Calculated properties

crystal, symmetry, system, theory, remark, result
AlGaIn₂As₄, P4̄2m, "neutral In vacancy, 32-atom host supercell", DFT-LDA, doubtful, cell spin magnetic moment 0.413 μ_B; largest on-site spin moment 0.058 μ_B
rhombohedral antimony selenide, -, "neutral Se vacancy (6-fold site), 35-atom host supercell", vdW-DF-cx, doubtful, cell spin magnetic moment 0.002 μ_B
InAl5N6, P3m1, "Si substituting for N (site 6 of 6), 1 in 24", r²SCAN+rVV10, doubtful, cell spin magnetic moment 0.125 μ_B; largest on-site spin moment 0.022 μ_B
GeSi₃O₈, C2, "Al at the Si position (site 1 of 2), site fraction 1/6", r2SCAN meta-GGA, -, cell spin magnetic moment 1 μ_B; largest on-site spin moment 0.166 μ_B
Na₃Cl₂I, P3̄m1, "Se at the I position, site fraction 1/4", DFT (PBE), "doubtful: the moment doesn't fit the electron count, so bands are partly filled on this k-mesh", cell spin magnetic moment 0.778 μ_B; largest on-site spin moment 0.250 μ_B
t-zirconia, -, "Ta at the Zr position, site fraction 1/8", SCAN, -, cell spin magnetic moment 1 μ_B; largest on-site spin moment 0.694 μ_B
Sc2InAlN4, P2/m, "Sr substituting for Sc (site 1 of 2), under -0.5% of biaxial strain in the (001) plane (on the ordered crystal's own axes), 1 in 8", DFT (PBE), "doubtful: the moment doesn't fit the electron count, so bands are partly filled on this k-mesh", cell spin magnetic moment 0.528 μ_B; largest on-site spin moment 0.083 μ_B
LiGe₂N₃, Cmc2₁, "Al at the Ge position, site fraction 1/12", DFT (PBEsol), -, cell spin magnetic moment 0.998 μ_B; largest on-site spin moment 0.366 μ_B
Ge₅HfN₈, I4̄, "In at the Ge position (site 2 of 2), site fraction 1/10", DFT (PBEsol), doubtful, cell spin magnetic moment 0.996 μ_B
Y6Sc6In3Si2N13, P1, far pair, r2SCAN meta-GGA, doubtful, cell spin magnetic moment 0.471 μ_B; largest on-site spin moment 0.241 μ_B
titanium orthosilicate (TiSiO₄), F4̄3m, "F at the O position, doped with 6.25% fluorine", DFT (PBEsol), -, cell spin magnetic moment 1 μ_B; largest on-site spin moment 0.619 μ_B
GaAlO3, R32, "neutral Ga vacancy, 40-atom cell", BLYP, -, cell spin magnetic moment 3 μ_B; largest on-site spin moment 0.468 μ_B
CeAsS, P4/nmm, "Se at the S position, doped with 25% selenium", revPBE, doubtful, cell spin magnetic moment 3.171 μ_B
BN, I-4m2, "neutral N vacancy, under -2% of biaxial strain in the (001) plane, 32-atom cell", r2SCAN meta-GGA, -, cell spin magnetic moment 1 μ_B; largest on-site spin moment 0.052 μ_B
vacancy-ordered double perovskite PdCs₂I₆, -, "neutral Cs vacancy, 36-atom host supercell", r2SCAN meta-GGA, "doubtful: the moment doesn't fit the electron count, so bands are partly filled on this k-mesh", cell spin magnetic moment 1.669 μ_B; largest on-site spin moment 0.049 μ_B
zinc thioaluminate (ZnAl₂S₄), Fd3̄m, "neutral Zn vacancy, 28-atom host supercell", DFT (PBEsol), "doubtful: the moment doesn't fit the electron count, so bands are partly filled on this k-mesh", cell spin magnetic moment 1.21 μ_B; largest on-site spin moment 0.128 μ_B
ZnCdMg₂Te₄, P1, "neutral Zn vacancy (site 1 of 2), 32-atom host supercell", RPBE, doubtful, cell spin magnetic moment 0.485 μ_B; largest on-site spin moment 0.063 μ_B
Ga2AlN3, Imm2, "Ti substituting for Ga, 1 in 10", r²SCAN+D3(BJ), -, cell spin magnetic moment 0.926 μ_B; largest on-site spin moment 0.602 μ_B
AlGa₂InO₆, R3, "Pb at the Al position, site fraction 1/4", r2SCAN meta-GGA, -, cell spin magnetic moment 0.925 μ_B; largest on-site spin moment 0.238 μ_B
lead-tin yellow type I (Pb₂SnO₄), P4₂/mbc, "Bi at the Sn position, site fraction 1/4", HSE06 hybrid DFT, doubtful, cell spin magnetic moment 0.000 μ_B; largest on-site spin moment 0.000 μ_B
Na₅Cl₄Br, R3̄m, "neutral Cl vacancy (site 1 of 2), 30-atom host supercell", optB88-vdW, -, cell spin magnetic moment 1.001 μ_B; largest on-site spin moment 0.017 μ_B
GeSiN₂O, P2₁, "B at the Si position, doped with 25% boron", DFT-LDA, -, cell spin magnetic moment 0.997 μ_B; largest on-site spin moment 0.289 μ_B
Mg4STe3, P3m1, "neutral Mg vacancy (site 2 of 4), 32-atom cell", r2SCAN meta-GGA, "doubtful: the moment doesn't fit the electron count, so bands are partly filled on this k-mesh", cell spin magnetic moment 1.633 μ_B; largest on-site spin moment 0.221 μ_B
willemite-II Si3N4, I-43d, "Ga substituting for Si, 1 in 12", SCAN, -, cell spin magnetic moment 1 μ_B; largest on-site spin moment 0.042 μ_B
NbTaY₂O₈, C2, "neutral Y vacancy (site 1 of 2), 24-atom host supercell", DFT-LDA, -, cell spin magnetic moment 2.998 μ_B; largest on-site spin moment 0.612 μ_B
Mo₂SSe₃, P6̄m2, "Bi at the Mo position (site 1 of 3), site fraction 1/12", r²SCAN+rVV10, doubtful, cell spin magnetic moment 0.468 μ_B; largest on-site spin moment 0.201 μ_B
sodium selenate (Na₂SeO₄), Fddd, "neutral Na-on-Se antisite, 28-atom host supercell", DFT (PBEsol), -, cell spin magnetic moment 5 μ_B; largest on-site spin moment 1.027 μ_B
Al₂Ga₃As₂Sb₃, Cm, "neutral Sb-on-Al antisite (next to 4 Sb), 30-atom host supercell", LAK, doubtful, cell spin magnetic moment 0.218 μ_B; largest on-site spin moment 0.049 μ_B
Ti₂ZrHfO₈, Pm, "Nb at the Ti position (site 2 of 2), site fraction 1/4", DFT (PBEsol), doubtful, cell spin magnetic moment 0.185 μ_B; largest on-site spin moment 0.047 μ_B
ZrHfBr₈, P2, "Se at the Br position (site 2 of 4), site fraction 1/32", PBE+D3(BJ), -, cell spin magnetic moment 1 μ_B; largest on-site spin moment 0.455 μ_B
Ga₃InSe₃S, P3m1, "Pb at the In position, site fraction 1/4", DFT-LDA, "doubtful: the moment doesn't fit the electron count, so bands are partly filled on this k-mesh", cell spin magnetic moment 0.577 μ_B; largest on-site spin moment 0.097 μ_B
B6P5As, Cm, "neutral P vacancy (site 4 of 5), 36-atom cell", DFT-LDA, doubtful, cell spin magnetic moment 0.000 μ_B; largest on-site spin moment 0.000 μ_B